Within HSE06, Mn4AlC2As (P-6m2, hexagonal) (FM) is found to have an average DOS within approximately ±0.2 eV of the Fermi level of 0.335 states/eV per atom, a spin polarization near the Fermi level of 1.63 % and a largest local magnetic moment (spin contribution) of 3.402 Bohr magnetons.
MoFeGaC (P-3m1, trigonal) was studied in rMGGAC, where its average DOS within approximately ±0.2 eV of the Fermi level equals 0.619 states/eV per atom, its spin polarization near the Fermi level equals -37.22 % and its largest local magnetic moment (spin contribution) equals 1.672 Bohr magnetons.
Fr5BrClI3 (P1, triclinic) (P1 atomic arrangement with 40% mixed pairs) was studied in HSE06 (remark: doubtful: it includes the strain energy of another functional's geometry), where its configurational energy relative to the ordered Cm structure containing 37% unlike pairs equals -0.236 meV atom⁻¹.
Hf3NbFe4 (P4/mmm, tetragonal) was studied in PBEsol, where its G_Hill equals 74.50 GPa, its polycrystalline Young's modulus (Hill) equals 198.1 GPa, its single-crystal elastic constant C11 equals 334.6 GPa, its single-crystal elastic constant C12 equals 118.3 GPa, its single-crystal elastic constant C13 equals 131.7 GPa and its single-crystal elastic constant C33 equals 311.3 GPa.
Mn4Fe2GeSi (P-4m2, tetragonal) (ε_biax = -2.4% in the (001) plane) was studied in PBEsol (remark: doubtful), where its V/N equals 10.7 Å^3/atom.
Within r2SCAN, VCu3 (Fm-3m) is found to have a B0 of 180 GPa.
Within r2SCAN, YNi2B2 (Fddd, orthorhombic) (+2% [001] uniaxial strain) is found to have a theoretical bandgap of 0.00 eV.
Within r2SCAN, Rb3PoF (Pm-3m, cubic) is found to have a single-crystal elastic constant C44 of 11.40 GPa, a polycrystalline Poisson's ratio ν (Hill average) of 0.234, a longitudinal sound velocity vl (polycrystalline) of 2.794 km/s, a speed of sound (shear waves, polycrystal) of 1.647 km/s and a Debye temperature (elastic) of 166.2 K.
Ti2Ta2CoAl7 (Imm2, orthorhombic) (ε_biax = -1% in the (001) plane) was studied in r2SCAN, where its average DOS within approximately ±0.4 eV of the Fermi level equals 0.482 states/eV per atom, its spin polarization near the Fermi level equals -6.81 % and its largest local magnetic moment (spin contribution) equals 1.319 Bohr magnetons.
Within r2SCAN, SrSi6 (P4/mmm, tetragonal) is found to have a density ρ of 3.116 g/cm3, a ⟨dNN⟩ of 2.556 Å, a unit-cell edge length a of 3.930 Å, a lattice constant c of 8.836 Å and a mean distance between the Si site and its first-shell neighbors of 2.514 Å.
Fe7Co2 (P-3m1) (+1.5% biaxial strain in the (0001) plane, other dimensions held) was studied in PET-OMat-S (machine-learned potential), where its E_strain equals 6.863 meV atom⁻¹ and its ⟨σ∥⟩ (tension positive) equals 6.221 GPa.
BaSrZrTaO6 (P4_2/mmc, tetragonal) was studied in r2SCAN, where its density ρ equals 7.047 g/cm3, its ⟨dNN⟩ equals 2.200 Å, its unit-cell edge length a equals 5.825 Å and its lattice constant c equals 8.238 Å.